Relaxed structures from a DFT study of CCCHCHCHCC adsorbed on Rh(100)

They can include metastable forms and reference structures, such as a clean host or a free molecule. Learned potentials proposed many of the starting structures, and made any amorphous part.

A slab (C7H3Rh80), relaxed in rev-vdW-DF2 with the first 48 atoms held:
90
Lattice="10.7803 0 0 0 10.7803 0 0 0 25" pbc="T T F"
Rh 0 0 6
Rh 2.695 0 6
Rh 5.39 0 6
Rh 8.085 0 6
Rh 0 2.695 6
Rh 2.695 2.695 6
Rh 5.39 2.695 6
Rh 8.085 2.695 6
Rh 0 5.39 6
Rh 2.695 5.39 6
Rh 5.39 5.39 6
Rh 8.085 5.39 6
Rh 0 8.085 6
Rh 2.695 8.085 6
Rh 5.39 8.085 6
Rh 8.085 8.085 6
Rh 1.347 1.347 7.906
Rh 4.043 1.347 7.906
Rh 6.738 1.347 7.906
Rh 9.433 1.347 7.906
Rh 1.347 4.043 7.906
Rh 4.043 4.043 7.906
Rh 6.738 4.043 7.906
Rh 9.433 4.043 7.906
Rh 1.347 6.738 7.906
Rh 4.043 6.738 7.906
Rh 6.738 6.738 7.906
Rh 9.433 6.738 7.906
Rh 1.347 9.433 7.906
Rh 4.043 9.433 7.906
Rh 6.738 9.433 7.906
Rh 9.433 9.433 7.906
Rh 0 0 9.811
Rh 2.695 0 9.811
Rh 5.39 0 9.811
Rh 8.085 0 9.811
Rh 0 2.695 9.811
Rh 2.695 2.695 9.811
Rh 5.39 2.695 9.811
Rh 8.085 2.695 9.811
Rh 0 5.39 9.811
Rh 2.695 5.39 9.811
Rh 5.39 5.39 9.811
Rh 8.085 5.39 9.811
Rh 0 8.085 9.811
Rh 2.695 8.085 9.811
Rh 5.39 8.085 9.811
Rh 8.085 8.085 9.811
Rh 1.347 1.347 11.725
Rh 4.051 1.347 11.709
Rh 6.738 1.347 11.73
Rh 9.425 1.348 11.709
Rh 1.348 4.045 11.703
Rh 4.048 4.034 11.732
Rh 6.738 4.044 11.736
Rh 9.427 4.034 11.732
Rh 1.347 6.738 11.712
Rh 4.042 6.738 11.728
Rh 6.738 6.738 11.741
Rh 9.433 6.738 11.728
Rh 1.347 9.43 11.703
Rh 4.048 9.441 11.732
Rh 6.738 9.432 11.736
Rh 9.427 9.441 11.732
Rh 5.39 0.009 13.55
Rh 8.086 0.009 13.55
Rh 5.39 2.686 13.55
Rh 8.086 2.686 13.55
Rh 2.71 0.008 13.625
Rh 10.766 0.008 13.625
Rh 2.71 2.687 13.625
Rh 10.766 2.687 13.625
Rh 2.703 5.411 13.638
Rh 5.388 5.392 13.552
Rh 8.088 5.392 13.552
Rh 10.773 5.411 13.638
Rh 2.702 8.065 13.639
Rh 5.387 8.083 13.552
Rh 8.088 8.083 13.552
Rh 10.772 8.065 13.638
C 1.348 3.864 14.54
C 1.348 9.612 14.54
C 1.348 5.053 15.243
C 1.347 8.422 15.243
C 1.351 5.46 16.583
C 1.342 8.016 16.583
C 1.347 6.738 17.145
H 1.357 4.63 17.3
H 1.336 8.846 17.3
H 1.346 6.738 18.238

A slab (C7H3Rh80), relaxed in rev-vdW-DF2 with the first 48 atoms held:
90
Lattice="10.7803 0 0 0 10.7803 0 0 0 25" pbc="T T F"
Rh 0 0 6
Rh 2.695 0 6
Rh 5.39 0 6
Rh 8.085 0 6
Rh 0 2.695 6
Rh 2.695 2.695 6
Rh 5.39 2.695 6
Rh 8.085 2.695 6
Rh 0 5.39 6
Rh 2.695 5.39 6
Rh 5.39 5.39 6
Rh 8.085 5.39 6
Rh 0 8.085 6
Rh 2.695 8.085 6
Rh 5.39 8.085 6
Rh 8.085 8.085 6
Rh 1.347 1.347 7.906
Rh 4.043 1.347 7.906
Rh 6.738 1.347 7.906
Rh 9.433 1.347 7.906
Rh 1.347 4.043 7.906
Rh 4.043 4.043 7.906
Rh 6.738 4.043 7.906
Rh 9.433 4.043 7.906
Rh 1.347 6.738 7.906
Rh 4.043 6.738 7.906
Rh 6.738 6.738 7.906
Rh 9.433 6.738 7.906
Rh 1.347 9.433 7.906
Rh 4.043 9.433 7.906
Rh 6.738 9.433 7.906
Rh 9.433 9.433 7.906
Rh 0 0 9.811
Rh 2.695 0 9.811
Rh 5.39 0 9.811
Rh 8.085 0 9.811
Rh 0 2.695 9.811
Rh 2.695 2.695 9.811
Rh 5.39 2.695 9.811
Rh 8.085 2.695 9.811
Rh 0 5.39 9.811
Rh 2.695 5.39 9.811
Rh 5.39 5.39 9.811
Rh 8.085 5.39 9.811
Rh 0 8.085 9.811
Rh 2.695 8.085 9.811
Rh 5.39 8.085 9.811
Rh 8.085 8.085 9.811
Rh 1.345 1.345 11.749
Rh 9.435 1.345 11.723
Rh 4.035 1.35 11.725
Rh 6.725 1.359 11.721
Rh 1.35 4.035 11.725
Rh 4.035 4.035 11.725
Rh 9.429 4.048 11.726
Rh 6.73 4.054 11.706
Rh 1.359 6.725 11.721
Rh 4.055 6.73 11.706
Rh 6.748 6.748 11.745
Rh 9.425 6.744 11.738
Rh 1.345 9.435 11.723
Rh 4.048 9.429 11.726
Rh 6.744 9.425 11.738
Rh 9.427 9.427 11.725
Rh 5.365 0.009 13.533
Rh 5.376 2.707 13.548
Rh 0.009 5.365 13.533
Rh 2.706 5.376 13.548
Rh 5.387 5.387 13.545
Rh 2.695 2.695 13.56
Rh 8.067 5.395 13.553
Rh 10.774 7.974 13.611
Rh 5.395 8.068 13.553
Rh 7.973 10.774 13.611
Rh 10.774 2.713 13.668
Rh 8.038 2.755 13.653
Rh 2.755 8.038 13.652
Rh 8.115 8.115 13.69
Rh 2.713 10.774 13.668
Rh 0.025 0.025 13.774
C 9.365 1.764 14.69
C 1.764 9.365 14.69
C 9.343 0.451 15.124
C 0.451 9.343 15.124
C 10.253 8.47 15.675
C 8.837 8.837 15.706
C 8.47 10.253 15.675
H 10.572 7.633 16.304
H 8.204 8.204 16.337
H 7.634 10.572 16.306

A slab (C7H3Rh80), relaxed in rev-vdW-DF2 with the first 48 atoms held:
90
Lattice="10.7803 0 0 0 10.7803 0 0 0 25" pbc="T T F"
Rh 0 0 6
Rh 2.695 0 6
Rh 5.39 0 6
Rh 8.085 0 6
Rh 0 2.695 6
Rh 2.695 2.695 6
Rh 5.39 2.695 6
Rh 8.085 2.695 6
Rh 0 5.39 6
Rh 2.695 5.39 6
Rh 5.39 5.39 6
Rh 8.085 5.39 6
Rh 0 8.085 6
Rh 2.695 8.085 6
Rh 5.39 8.085 6
Rh 8.085 8.085 6
Rh 1.347 1.347 7.906
Rh 4.043 1.347 7.906
Rh 6.738 1.347 7.906
Rh 9.433 1.347 7.906
Rh 1.347 4.043 7.906
Rh 4.043 4.043 7.906
Rh 6.738 4.043 7.906
Rh 9.433 4.043 7.906
Rh 1.347 6.738 7.906
Rh 4.043 6.738 7.906
Rh 6.738 6.738 7.906
Rh 9.433 6.738 7.906
Rh 1.347 9.433 7.906
Rh 4.043 9.433 7.906
Rh 6.738 9.433 7.906
Rh 9.433 9.433 7.906
Rh 0 0 9.811
Rh 2.695 0 9.811
Rh 5.39 0 9.811
Rh 8.085 0 9.811
Rh 0 2.695 9.811
Rh 2.695 2.695 9.811
Rh 5.39 2.695 9.811
Rh 8.085 2.695 9.811
Rh 0 5.39 9.811
Rh 2.695 5.39 9.811
Rh 5.39 5.39 9.811
Rh 8.085 5.39 9.811
Rh 0 8.085 9.811
Rh 2.695 8.085 9.811
Rh 5.39 8.085 9.811
Rh 8.085 8.085 9.811
Rh 6.742 1.345 11.732
Rh 9.429 1.342 11.729
Rh 1.343 1.351 11.732
Rh 4.039 1.35 11.715
Rh 4.038 4.042 11.735
Rh 6.733 4.04 11.732
Rh 9.431 4.043 11.736
Rh 1.33 6.708 11.729
Rh 4.034 6.736 11.703
Rh 6.742 6.736 11.709
Rh 1.333 9.433 11.702
Rh 6.766 9.44 11.727
Rh 9.432 9.427 11.745
Rh 4.065 9.45 11.704
Rh 1.351 4.04 11.754
Rh 9.44 6.742 11.751
Rh 5.385 0.004 13.544
Rh 5.383 2.657 13.543
Rh 2.791 8.092 13.521
Rh 2.678 0.008 13.641
Rh 8.084 0.007 13.56
Rh 2.697 2.681 13.556
Rh 8.085 2.689 13.555
Rh 10.767 2.688 13.554
Rh 5.346 5.288 13.649
Rh 2.692 5.423 13.632
Rh 10.762 5.359 13.562
Rh 5.389 8.146 13.612
Rh 8.068 5.39 13.659
Rh 10.769 8.019 13.719
Rh 8.091 8.068 13.653
Rh 10.759 10.776 13.658
C 6.825 6.735 14.606
C 1.296 9.618 14.604
C 5.531 6.793 15.118
C 1.462 8.333 15.13
C 3.062 6.298 15.61
C 2.692 7.729 15.597
C 4.5 5.967 15.669
H 3.382 8.408 16.117
H 2.408 5.613 16.171
H 4.796 5.153 16.341

A slab (C7H3Rh80), relaxed in rev-vdW-DF2 with the first 48 atoms held:
90
Lattice="10.7803 0 0 0 10.7803 0 0 0 25" pbc="T T F"
Rh 0 0 6
Rh 2.695 0 6
Rh 5.39 0 6
Rh 8.085 0 6
Rh 0 2.695 6
Rh 2.695 2.695 6
Rh 5.39 2.695 6
Rh 8.085 2.695 6
Rh 0 5.39 6
Rh 2.695 5.39 6
Rh 5.39 5.39 6
Rh 8.085 5.39 6
Rh 0 8.085 6
Rh 2.695 8.085 6
Rh 5.39 8.085 6
Rh 8.085 8.085 6
Rh 1.347 1.347 7.906
Rh 4.043 1.347 7.906
Rh 6.738 1.347 7.906
Rh 9.433 1.347 7.906
Rh 1.347 4.043 7.906
Rh 4.043 4.043 7.906
Rh 6.738 4.043 7.906
Rh 9.433 4.043 7.906
Rh 1.347 6.738 7.906
Rh 4.043 6.738 7.906
Rh 6.738 6.738 7.906
Rh 9.433 6.738 7.906
Rh 1.347 9.433 7.906
Rh 4.043 9.433 7.906
Rh 6.738 9.433 7.906
Rh 9.433 9.433 7.906
Rh 0 0 9.811
Rh 2.695 0 9.811
Rh 5.39 0 9.811
Rh 8.085 0 9.811
Rh 0 2.695 9.811
Rh 2.695 2.695 9.811
Rh 5.39 2.695 9.811
Rh 8.085 2.695 9.811
Rh 0 5.39 9.811
Rh 2.695 5.39 9.811
Rh 5.39 5.39 9.811
Rh 8.085 5.39 9.811
Rh 0 8.085 9.811
Rh 2.695 8.085 9.811
Rh 5.39 8.085 9.811
Rh 8.085 8.085 9.811
Rh 4.037 1.346 11.729
Rh 9.436 1.338 11.722
Rh 6.727 1.356 11.726
Rh 1.346 4.037 11.729
Rh 4.032 4.032 11.725
Rh 6.722 4.055 11.695
Rh 9.431 4.052 11.724
Rh 1.356 6.727 11.726
Rh 4.055 6.722 11.695
Rh 6.741 6.741 11.721
Rh 9.44 6.743 11.734
Rh 1.338 9.436 11.722
Rh 4.052 9.431 11.724
Rh 6.743 9.44 11.734
Rh 9.43 9.43 11.743
Rh 1.34 1.34 11.752
Rh 5.384 0.006 13.543
Rh 5.371 2.704 13.544
Rh 0.006 5.384 13.543
Rh 2.704 5.371 13.544
Rh 5.386 5.386 13.543
Rh 8.074 5.404 13.542
Rh 5.404 8.074 13.542
Rh 8.069 8.069 13.543
Rh 2.689 2.689 13.555
Rh 10.756 2.693 13.642
Rh 8.018 2.768 13.625
Rh 2.768 8.018 13.625
Rh 10.774 8.053 13.64
Rh 2.693 10.756 13.642
Rh 8.053 10.774 13.64
Rh 10.763 10.763 13.911
C 9.306 1.7 14.607
C 1.7 9.306 14.607
C 9.359 0.499 15.283
C 0.499 9.359 15.283
C 10.644 8.904 16.445
C 8.904 10.644 16.445
H 8.075 0.335 16.982
H 0.335 8.075 16.982
C 9.483 9.483 16.963
H 9.04 9.04 17.856

A slab (C7H3Rh80), relaxed in rev-vdW-DF2 with the first 48 atoms held:
90
Lattice="10.7803 0 0 0 10.7803 0 0 0 25" pbc="T T F"
Rh 0 0 6
Rh 2.695 0 6
Rh 5.39 0 6
Rh 8.085 0 6
Rh 0 2.695 6
Rh 2.695 2.695 6
Rh 5.39 2.695 6
Rh 8.085 2.695 6
Rh 0 5.39 6
Rh 2.695 5.39 6
Rh 5.39 5.39 6
Rh 8.085 5.39 6
Rh 0 8.085 6
Rh 2.695 8.085 6
Rh 5.39 8.085 6
Rh 8.085 8.085 6
Rh 1.347 1.347 7.906
Rh 4.043 1.347 7.906
Rh 6.738 1.347 7.906
Rh 9.433 1.347 7.906
Rh 1.347 4.043 7.906
Rh 4.043 4.043 7.906
Rh 6.738 4.043 7.906
Rh 9.433 4.043 7.906
Rh 1.347 6.738 7.906
Rh 4.043 6.738 7.906
Rh 6.738 6.738 7.906
Rh 9.433 6.738 7.906
Rh 1.347 9.433 7.906
Rh 4.043 9.433 7.906
Rh 6.738 9.433 7.906
Rh 9.433 9.433 7.906
Rh 0 0 9.811
Rh 2.695 0 9.811
Rh 5.39 0 9.811
Rh 8.085 0 9.811
Rh 0 2.695 9.811
Rh 2.695 2.695 9.811
Rh 5.39 2.695 9.811
Rh 8.085 2.695 9.811
Rh 0 5.39 9.811
Rh 2.695 5.39 9.811
Rh 5.39 5.39 9.811
Rh 8.085 5.39 9.811
Rh 0 8.085 9.811
Rh 2.695 8.085 9.811
Rh 5.39 8.085 9.811
Rh 8.085 8.085 9.811
Rh 1.353 1.346 11.729
Rh 6.734 1.338 11.722
Rh 9.443 1.356 11.726
Rh 1.359 4.032 11.725
Rh 4.045 4.037 11.729
Rh 6.739 4.052 11.724
Rh 9.449 4.056 11.695
Rh 1.335 6.722 11.695
Rh 4.034 6.727 11.726
Rh 6.73 6.743 11.734
Rh 9.429 6.742 11.721
Rh 1.338 9.431 11.724
Rh 4.052 9.436 11.722
Rh 6.74 9.43 11.744
Rh 9.428 9.44 11.734
Rh 4.05 1.34 11.752
Rh 0.006 0.006 13.544
Rh 0.02 2.704 13.544
Rh 0.004 5.387 13.543
Rh 2.687 5.371 13.544
Rh 5.384 5.384 13.544
Rh 8.096 5.405 13.542
Rh 8.101 8.069 13.543
Rh 10.766 8.074 13.542
Rh 2.701 2.689 13.555
Rh 5.414 2.693 13.642
Rh 8.153 2.768 13.624
Rh 2.622 8.017 13.624
Rh 5.396 8.054 13.64
Rh 2.697 10.756 13.642
Rh 8.117 10.775 13.64
Rh 5.407 10.763 13.913
C 6.866 1.698 14.605
C 3.692 9.305 14.605
C 6.81 0.5 15.286
C 4.89 9.36 15.286
C 5.518 8.913 16.455
C 7.257 10.653 16.455
H 8.084 0.347 16.993
H 5.044 8.087 16.993
C 6.675 9.496 16.977
H 7.111 9.06 17.877
